[HSE06] NaAg2GaF8 in C2/m: calculated bandgap = 2.8 eV
[r²SCAN with spin–orbit coupling] Rb3KAg2Sb2 in Pm: energy separation of the spin-split valence bands = 0.00 meV, spin-orbit-induced spin splitting in the conduction band = 0.00 meV, conduction-band spin-splitting constant α = 0.07 eV Å
[r2SCAN] ZnIn2Sn in P4/mmm: mean Bader effective charge Q_B of Zn = -0.09 e, mean Bader effective charge Q_B of In = 0.09 e, mean Bader effective charge Q_B of Sn = -0.08 e
[r2SCAN] Mg5Pt6Cu in Immm: elastic constant C11 = 223 GPa, elastic constant C12 = 129 GPa, elastic constant C13 = 104 GPa, elastic constant C22 = 170 GPa, elastic constant C23 = 128 GPa, elastic constant C33 = 224 GPa
[r²SCAN shifted to the HSE06 gap with spin–orbit coupling] Tl5I4Cl in I4: long-wavelength limit of the optical refractive index n_∞ = 2.43, high-frequency dielectric constant = 5.88, n at 589 nm = 2.70, optical anisotropy Δn in the long-wavelength limit = 0.002, optical anisotropy Δn (589 nm) = 0.005, direct absorption edge (α = 1 μm⁻¹) = 2.37 eV
[r²SCAN+rVV10] C14H14S2 in P2_1/c: formation energy = 0.0 eV atom⁻¹
[HSE06] RbCu2H3Se2O10 in C2/m: largest sphere-integrated Cu moment magnitude = 0.78 μ_B
[r2SCAN] ZrCo2GaAl4 in I4/mmm: Co atomic magnetic moment μ(Co) = 0.26 μ_B